Within rev-vdW-DF2, Cu(dmap)2 adsorbed on Al-terminated θ-CuAl2(001) precovered with 3.8 CH3 per nm² (1.83 nm² cell, dmap: 1-dimethylamino-2-propoxide) (remark: the surface itself rearranges; the layer rearranges into a higher form than its reference, and a lower one may exist; the search may have missed a lower arrangement of the layer) is found to have a longest C-N bond length in the adsorbate of 1.49 Å and an intramolecular Cu–N bond length of the adsorbed species of 2.06 Å.
Within rev-vdW-DF2, Ta(CH3C(CH2)(CH3)N)(N(CH3)2)3 adsorbed on Al-terminated Al3Ta(110) (remark: some starts fell apart, so it may be short-lived) is found to have a longest C-N bond length in the adsorbate of 1.50 Å.
Within rev-vdW-DF2, Ta((CH3)3CN)(N(CH3)2)2(NH) adsorbed on N-terminated ε-TaN(10-11) is found to have a longest C-N bond length in the adsorbate of 1.49 Å.
Mo(N(CH3)2) adsorbed on Mo(110) precovered with 10.7 O per nm² (slab cell with a surface area of 1.12 nm²) was studied in rev-vdW-DF2 (remark: the layer rearranges into a higher form than its reference, and a lower one may exist; the layer has a lower arrangement that the search missed), where its longest C-N bond length in the adsorbate equals 1.48 Å.
Co(iPr-dad) adsorbed on Co/Si-terminated CoSi(100) (iPr-dad: 1,4-diisopropyl-1,4-diazabutadiene) was studied in rev-vdW-DF2, where its longest C-N bond length in the adsorbate equals 1.51 Å and its longest Co-C bond length in the adsorbate equals 2.15 Å.
Zr(cyclo[CCHCHCHCH])(N(CH3)2)3 adsorbed on Si-terminated ZrSi2(021) (axes c < a < b) was studied in rev-vdW-DF2 (remark: some starts fell apart, so it may be short-lived), where its longest C-N bond length in the adsorbate equals 1.48 Å, its longest Zr-C bond length in the adsorbate equals 2.72 Å and its largest C-C bond length inside the adsorbate equals 1.44 Å.
Al(iPr2AMD)(C2H5) adsorbed on NiAl(110) with mixed Al–Ni termination (iPr-amd: N,N'-diisopropylacetamidinate) was studied in rev-vdW-DF2, where its longest C-N bond length in the adsorbate equals 1.50 Å.
Within rev-vdW-DF2, Ta((CH3)3CN)(CH3NCH2)(N(CH3)2)2 adsorbed on Si-terminated TaSi2(10-12) is found to have a longest C-N bond length in the adsorbate of 1.50 Å and a largest C-C bond length inside the adsorbate of 1.54 Å.
Co(CH3CH(CH2)NC(CH3)NCH(CH3)CH3)(iPr-amd) adsorbed on Co(0001) (iPr-amd: N,N'-diisopropylacetamidinate) was studied in rev-vdW-DF2, where its longest C-N bond length in the adsorbate equals 1.50 Å and its longest Co-N bond length in the adsorbate equals 1.96 Å.
Within rev-vdW-DF2, Al(Me-amd)(C2H5) adsorbed on Al/Rh-terminated RhAl(110) (Me-amd: N,N'-dimethylacetamidinate) is found to have a longest C-N bond length in the adsorbate of 1.47 Å.
Ni(CH3NC(CH2)NCH3)(Me-amd) adsorbed on Si-terminated NiSi2(111) (Me-amd: N,N'-dimethylacetamidinate) was studied in rev-vdW-DF2, where its longest C-N bond length in the adsorbate equals 1.47 Å.
AlH2(dmap) adsorbed on Cu(111) (dmap: 1-dimethylamino-2-propoxide) was studied in rev-vdW-DF2 (remark: some starts fell apart, so it may be short-lived), where its longest C-N bond length in the adsorbate equals 1.49 Å and its longest Al-H bond length in the adsorbate equals 1.79 Å.
Mo(CH3C(CH2)(CH3)N)((CH3)3CN) adsorbed on Si-terminated tetragonal MoSi2(112) was studied in rev-vdW-DF2, where its longest C-N bond length in the adsorbate equals 1.48 Å.
Within rev-vdW-DF2, Al(CH3CH(CH2)CH3)(Me-amd) adsorbed on Al/Co-terminated CoAl(110) (Me-amd: N,N'-dimethylacetamidinate) is found to have a longest C-N bond length in the adsorbate of 1.47 Å.
Within rev-vdW-DF2, Mo((CH3)3CN)2(CH3NCH2)(N(CH3)2) adsorbed on Si-terminated Mo3Si(110) is found to have a longest C-N bond length in the adsorbate of 1.50 Å and a d(C–C) in the adsorbate of 1.54 Å.
Within rev-vdW-DF2, Hf(CH3NCH2)(N(CH3)2) adsorbate on the Hf/N-terminated (100) surface of HfN (remark: the program warned about an electronic state) is found to have a longest C-N bond length in the adsorbate of 1.47 Å.